Computed values

Q: What does DFT (r2SCAN) give for a (010)-oriented BeCuGaSe3 surface in Cm (5.7 Å film)?
A: The ionization potential is 5.4 eV.

Q: What does BEEF-vdW give for a (010)-oriented slab of Ca2VO4 (about 14 Å thick (on the ordered crystal's own axes))?
A: The ionization potential is 2.9 eV.

Q: What does DFT (r2SCAN) give for a (001)-oriented K2TlCl3 surface in Immm (6.7 Å film)?
A: The ionization potential is 5.1 eV.

Task: estimate the sX-LDA result for a (100)-oriented In3Al2P3As2 surface in Imm2 (4.1 Å film).
Answer: ionization potential 5.6 eV

Task: estimate the DFT (PBEsol) result for a (11-20)-oriented Sc2SiSe surface in R-3m (3.8 Å film).
Answer: ionization potential 4.3 eV

Q: What does DFT (PBEsol) give for a free-standing 2D crystal of YPSe4?
A: The ionization potential is 5.9 eV.

Task: estimate the N12-SX result for the point defect Ga_Ge in a sheet of Ge2PtSe2Te2 (1 in 10) (remark: doubtful).
Answer: ionization potential 5.8 eV

Q: What does HSE12s give for a free-standing 2D crystal of 16H polytype of CdI2 in P6_3mc (2 layers)?
A: The ionization potential is 7.1 eV.

Q: What does DFT (r2SCAN) give for a (11-20)-oriented SrBeAsH surface in P3m1 (7.9 Å film)?
A: The ionization potential is 4.3 eV.

Q: What does DFT (PBEsol) give for a (11-20)-oriented ordered AlAs0.4Sb0.6 surface in R3m (6.3 Å film)?
A: The ionization potential is 5.1 eV.

Q: What does rMS-RPBEl give for a (010)-oriented HfTi2SiO8 surface in Cmm2 (9.7 Å film)?
A: The ionization potential is 6.8 eV.

Q: What does WC give for a (110)-oriented slab of ordered AlP0.5As0.5 (about 8 Å thick, with Sb for the outermost As)?
A: The ionization potential is 5.3 eV.

Task: estimate the DFT (PBEsol) result for a (100)-oriented Pb3SeTe2 surface in Pmmn (4.5 Å film).
Answer: ionization potential 4.6 eV

Q: What does sX-LDA give for a (100)-oriented Na2CdSnS4 surface in I-4 (6.4 Å film)?
A: The ionization potential is 6.6 eV.

Q: What does HSE12 give for a (001)-oriented FrAlPo2 surface in C2/c (12.3 Å film)?
A: The ionization potential is 5.2 eV.

Task: estimate the hybrid DFT (HSE06) result for a (11-20)-oriented SrCa2N2 surface in P-3m1 (11.8 Å film).
Answer: ionization potential 3.1 eV

Q: What does r2SCAN+SOC give for the (110) surface of In2NAs in Pmc21 (16.9 Å film)?
A: The ionization potential is 5.1 eV.

Task: estimate the DFT (r2SCAN) result for a (0001)-oriented MgNiO3 surface in R-3 (18.0 Å film).
Answer: ionization potential 7.7 eV

Task: estimate the hybrid DFT (HSE06) result for a (11-20)-oriented SrCuBi surface in P-6m2 (13.6 Å film).
Answer: ionization potential 3.5 eV

Task: estimate the r2SCAN+D3(BJ)-ATM result for the (010) surface of CaTa2O6 in C2/m (3.8 Å film).
Answer: ionization potential 7.5 eV

Task: estimate the DFT (r2SCAN) result for the (100) surface of In2TiO3 in Pnma (6.0 Å film).
Answer: ionization potential 4.7 eV

Q: What does DFT (PBEsol) give for a (001)-oriented foordite SnNb2O6 surface (5.6 Å film) (remark: doubtful: the cells may differ in a second way, such as a distortion that only some of them made, so their differences needn't come from the stated change)?
A: The ionization potential is 7.0 eV.

Q: What does DFT (r2SCAN) give for a (110)-oriented Si2C surface in I4_1/amd (4.6 Å film)?
A: The ionization potential is 5.3 eV.

Q: What does HISS+SOC give for a (010)-oriented CdSbO2Cl surface in P2_1/m (12.0 Å film)?
A: The ionization potential is 6.8 eV.